scalar-relativistic r2SCAN run on Mn–I pair (neutral atoms, isolated), spin treatment: unrestricted, state: lowest found finished: net number of unpaired spins (2.2 Å apart) = 6
DFT-PBEsol run on interstitial F at the coincidence interface of Si-terminated NiSi2(111) with Ti-terminated TiN(111), areal solute density 1/0.88 nm⁻², commensurate 7:12 surface cells, θ = 10.9°, ε(TiN) = -2.8%, -2.8% (remark: the same calculation in r2SCAN missed its lab check; an idealized interface, with no sites tried inside the TiN; the conductor would break within itself first) finished: Rice-Wang change in the work of separation per solute atom (negative if embrittling) (solute on the TiN fracture surface) = -2.55 eV
scalar-relativistic r2SCAN run on an isolated pair of neutral Mg and Tc atoms, lowest electronic state found, positive if the Tc end is positive finished: dipole moment (1.1 Å apart) = -0.43 D, dipole moment (1.2 Å apart) = -0.21 D, dipole moment (1.3 Å apart) = 0.02 D, dipole moment (1.4 Å apart) = 1.34 D, dipole moment (1.5 Å apart) = 0.47 D, dipole moment (1.6 Å apart) = 0.37 D
transition-state theory on optB88-vdW//r2SCAN+rVV10 run on clean copper (111) surface, reaction HfCp2Cl2 → Hf(C5H5)2Cl* + Cl* (HfCp2Cl2 = dichlorobis(cyclopentadienyl)hafnium), at a gas pressure of 10 Pa, in a 0.88 nm² simulation cell (remark: r2SCAN+rVV10 missed its lab check on sticking probabilities; the product can fall back, so it assumes a further step that takes 1 s) finished: log10 of the net rate per site in s⁻¹, ignoring competing reactions (150 °C) = -8.2, log10 of the net rate per site in s⁻¹, ignoring competing reactions (250 °C) = -9.2, log10 of the net rate per site in s⁻¹, ignoring competing reactions (350 °C) = -9.8, log10 of the net rate per site in s⁻¹, ignoring competing reactions (450 °C) = -10.3
CCSD(T)//ωB97X-D3(BJ) run on the gas-phase dissociative ionization e⁻ + RuO2F → RuOF⁺ + O + 2 e⁻ (remark: not checked against measurements; some of this molecule's thresholds have a large triples correction) finished: thermochemical threshold energy at 0 K = 13.95 eV
r2SCAN on r2SCAN+rVV10 geometries run on amorphous ZrO2, one Ar atom (remark: not checked against measurements; a learned potential made the glass) finished: solution energy at the lowest site (from the free gas, negative if bound, median over 5 cells) = 1.60 eV
HSE06 on r2SCAN geometries run on amorphous In-Ga-Zn-O (In:Ga:Zn = 2:1:1), Ga atom (bonded to 4 O; to 5 O without the defect; 3.95 Å from the defect) at an O vacancy (charge +2; the missing O was bonded to 4 In; nearest metals In at 2.1 Å, In at 2.5 Å, In at 2.6 Å, In at 2.7 Å and Zn at 3.6 Å) (remark: such values missed their lab check; a learned potential made the glass) finished: quadrupole coupling C_Q of ⁷¹Ga = 22.7 MHz
RPBE//rev-vdW-DF2 run on the reaction CHCHCCCH* → CHCCCH* + CH* on Si-terminated IrSi(011) (axes b < a < c) (remark: not checked against measurements) finished: reaction energy (each species adsorbed separately) = 1.56 eV
PBEsol on HSE06 geometries run on monoclinic hafnia, point defect Mo_i, charge +3, spin 1/2, about C1 symmetry, nucleus: Hf with 7 O at 2.06 to 2.21 Å, 2.89 Å from the atom with the most spin finished: net spin on the atom (in its Voronoi cell) = 0.060 electrons
r2SCAN ΔSCF on r2SCAN+rVV10 geometries run on adsorbate-free Ru(0001), surface Ru atom (bonded to 9 Ru, and to F of the adsorbate; level with the adsorbate-free surface's top heavy atom; one of 8 alike) beside the adsorbed product of the step WF5* → WF4* + F* (earlier: WF6 dissociates at its bond to F), adsorption density 0.99 nm⁻² (remark: its lab check passed, but had no case like this; the product may have lower forms) finished: core-level Ru 3d5/2 binding energy (from the Fermi level, calibrated to one measured line) = 279.74 eV, core-level Ru 3d5/2 binding-energy shift (relative to the substrate's own line) = -0.25 eV, initial-state part of the Ru 3d5/2 shift (relative to the substrate's own line) = -0.19 eV, final-state (screening) part of the Ru 3d5/2 shift (relative to the substrate's own line) = -0.06 eV
ωB97M-V//ωB97X-D3(BJ) run on gas-phase reaction ReO2(OH)⁻ → ReO(OH) + O⁻ (remark: not checked against measurements) finished: dissociation energy at 0 K = 7.16 eV
DD-r2SCAN run on wurtzite ZnO (P63mc), P on O's site, in its lowest form at each charge (remark: not checked against measurements) finished: relaxation volume (charge 0) = 13.5 Å³, slope of the formation energy with tensile biaxial strain in the (001) plane (charge 0) = -148 meV/%, slope of the formation energy with tensile strain under uniaxial stress along [100] (charge 0, minimum over orientations) = -53 meV/%, slope of the formation energy with tensile strain under uniaxial stress along [100] (charge 0, maximum over orientations) = -34 meV/%
CCSD(T)//ωB97X-D3(BJ) run on gas-phase dissociative electron attachment e⁻ + GaMe(OSiH3) → GaMe + SiH3O⁻ (remark: not checked against measurements) finished: thermochemical threshold energy at 0 K = -0.06 eV
rev-vdW-DF2 run on surface-bound BBB on silicon-terminated C54-TiSi2(111) (remark: the surface itself rearranges) finished: net Bader charge on the adsorbate = -2.87 e, work function change on adsorption (one adsorbate per 1.36 nm²) = 0.09 eV, highest harmonic wavenumber of the adsorbate = 988 cm-1
CCSD(T)//ωB97X-D3(BJ) run on gas-phase EI fragmentation GeHI3 + e⁻ → [GeI3]⁺ + H + 2e⁻ (remark: not checked against measurements) finished: thermochemical threshold energy at 0 K = 10.56 eV
DD-r2SCAN run on wurtzite aluminum nitride, point defect Ga_Al, energetically preferred configuration in each charge state (remark: not checked against measurements) finished: relaxation volume (charge 0) = 1.9 Å³, slope of the formation energy with tensile biaxial strain in the (001) plane (charge 0) = -28 meV/%, slope of the formation energy with tensile strain under uniaxial stress along [100] (charge 0) = -10 meV/%
harmonic transition-state theory on optB88-vdW//rev-vdW-DF2 run on *Rh(CH2CHCH2)3 → *Rh(CH2CHCH2)2(CH2CHCH) + *H on Rh(111) predosed with oxygen to 5.1 atoms nm⁻², 1.57 nm² surface supercell (remark: the same calculation in rev-vdW-DF2 missed its lab check on clean surfaces' barriers; any barrier to entering the layer is left out; may be too fast, as any rise to the separated fragments isn't counted) finished: log10 of the reaction probability per collision from the gas (300 °C, if the layer doesn't block it) = -0.1
scalar-relativistic MP2 run on Se–Te pair (neutral atoms, isolated), lowest-energy state found, zero impact parameter, as a function of c.m. collision energy (remark: not checked against measurements) finished: distance of closest approach (at 1 eV) = 1.879 Å, distance of closest approach (at 3 eV) = 1.813 Å, distance of closest approach (at 10 eV) = 1.663 Å, distance of closest approach (at 30 eV) = 1.454 Å, distance of closest approach (at 100 eV) = 1.170 Å, distance of closest approach (at 300 eV) = 0.918 Å
transition-state theory on CCSD(T)//PBE0-D3(BJ) with Lindemann falloff run on the gas-phase reaction Hacac → CH3CCC(CH3)O + H2O, Hacac: acetylacetone (enol) (remark: the same calculation in ωB97M-V missed its lab check on main-group rates) finished: log10 of the rate constant in s⁻¹ (300 °C, in 100 Pa of N2) = -19.7
DFT (r2SCAN) run on O vacancy in the vicinity of the a-InGaZn4O7/a-Al2O3 interface, 1.3 Å into the amorphous Al2O3 from interface 2, total charge +1, reaction: H in the O vacancy → the vacancy + H on a nearby anion (remark: one path at one site in one model; not checked against measurements) finished: forward barrier = 1.81 eV
DFT-PBEsol run on Σ9 (111)/(-1-15)[1-10] asymmetric tilt grain boundary in diamond-cubic C (remark: not checked against measurements; the boundary was relaxed in a higher electronic state) finished: grain boundary energy = 3.354 J/m²
DFT (r2SCAN) run on cubic Y2O3 (Ia-3), interstitial H next to interstitial O, charge -1, atom: O with 1 H at 1.01 Å, 4 Y at 2.30 to 2.43 Å and 6 O at 2.44 to 2.68 Å, part of the defect finished: Bader charge of O (ground state) = -1.42 e, change in the Bader charge of O (from the perfect crystal) = 0.05 e
r2SCAN + T-matrix and Boltzmann transport run on indium gallium zinc oxide (R3m), point defect Y_Zn, ordered structure, charge state +1, phonon-carrier scattering neglected, defect concentration 1×10²⁰ cm⁻³, directionally averaged (remark: this method missed its lab check on dopants that give free carriers; the defect's scattering is probably a little low; the real, disordered material conducts heat much less well) finished: lattice thermal conductivity at 300 K (free paths limited by boundaries to 20 nm) = 5.19 W/(m K), lattice thermal conductivity at 300 K (free paths limited by boundaries to 100 nm) = 8.68 W/(m K), lattice thermal conductivity at 300 K (free paths limited by boundaries to 1000 nm) = 14.1 W/(m K)
DFT (r2SCAN) run on niobium arsenide (I4_1md), freestanding 0.59-nm-thick (001)-oriented thin film, asymmetric slab of 4 atomic layers, ordered O adlayer (8.3 atoms/nm²) on the Nb-terminated top surface, 300 K, transport along the lower-conductivity in-plane <100> direction (remark: not checked against measurements; for the clean film: magnetic here, unlike the bulk, perhaps spuriously) finished: ratio to the clean film's ballistic conductance (along the same crystal direction) = 1.19
DD-RSH-CAM run on ordered In0.75Al0.25As (P-43m), point defect Si_As, ordered alloy (remark: not converged with the cell's size; spin-orbit coupling matters here, and is left out; this method missed its lab check) finished: transition level above valence band (0/-1) = 0.12 eV, transition level below conduction band (0/-1) = 1.04 eV
r2SCAN+rVV10 run on HBr adsorbed on TiN(111), with a full layer of O in the places of the next N, and H on one O in three, coverage 1.08 per nm², reacted: split into Br (unbound) and H (on O), 1 Br-H bond opened (remark: not checked against measurements; an idealized termination; other products may be lower) finished: reactive adsorption energy from the gas (negative if exothermic) = -0.73 eV
HSE06 on r2SCAN+rVV10 geometries run on unsupported 4-cation-layer slab model of the rutile (P42/mnm) TiO2 (110) surface, bare slab subjected to a biaxial strain of +2% (remark: not checked against measurements; the k-mesh can miss a band edge) finished: electron affinity (from the bulk band edge, mean of both faces) = 4.64 eV
DFT (r2SCAN) run on amorphous In-Ga-Zn oxide (In:Ga:Zn = 4:1:1), O atom (neighbours Zn at 2.08 Å (which has 4 O), In at 2.09 Å (6 O), In at 2.11 Å (5 O), In at 2.21 Å (6 O)), defect-free, quenched sample 3 (remark: not checked against measurements; a learned potential made the glass) finished: initial-state O 1s binding-energy shift (relative to its element's mean in the defect-free film) = 0.14 eV
r2SCAN+rVV10 run on amorphous SiBCN with 8 at.% H (Si28B24N54C8H10 model), one triplet O2 molecule, at the minimum-energy site of one simulation cell, centre 2.66 Å from the closest atom of the guest-free glass, closest contact O···H = 2.27 Å (remark: not checked against measurements; the glass is a bond-switching model; the search can miss sites where the gas takes an electron or reacts; another electronic state may be lower; a lower site may be missing) finished: solution energy (from the free gas, negative if bound) = -0.33 eV, zero-point correction to the solution energy = 0.01 eV
LDA on r2SCAN+rVV10 geometries run on Ta substituting for Al at the 180° domain wall on (11-20) in wurtzite AlN, armchair inversion domain boundary, charge state +2, one defect per 107 Å² of wall area (remark: not checked against measurements; uncorrected for its images' field, which can attract the wall) finished: binding energy to the wall (positive if they attract) = 0.042 eV, size of its energy difference between the two domains = 0.000 eV
rev-vdW-DF2//r2SCAN+rVV10 run on H/Si0.5Ge0.5(100)-(2×1) at a coverage of one H on each dimer atom, etch step (*Ge)(*GeH)(*Si)SiF + HF(g) → (*GeH)(*Si)SiF2 + *GeH (HF breaking the Si-Ge back bond), Si site, nearest neighbors before the step: F 1.61 Å, Si 2.36 Å, Ge 2.39 Å, Ge 2.46 Å, bond broken: 2.39 Å, cell area: 1.22 nm² (remark: r2SCAN+rVV10 missed its lab check on barriers; one random arrangement of the alloy) finished: activation barrier (from the adsorbed state) = 1.39 eV, transition-state energy (relative to the separated reactants) = 1.04 eV, reverse barrier = 1.58 eV
LAK on r2SCAN geometries run on In-Zn-O in the amorphous phase (In:Zn at. ratio 1:3), O atom (bonded to 1 In and 3 Zn; 3.09 Å from the defect) at an O vacancy holding one H (charge +1; as H on metal; the missing O was bonded to 4 Zn; nearest metals Zn at 1.7 Å, Zn at 2.0 Å, Zn at 2.4 Å, Zn at 2.6 Å and Zn at 3.4 Å) (remark: such values missed their lab check; a learned potential made the glass; includes a lasting rearrangement of the glass) finished: quadrupole coupling C_Q of ¹⁷O = -2.27 MHz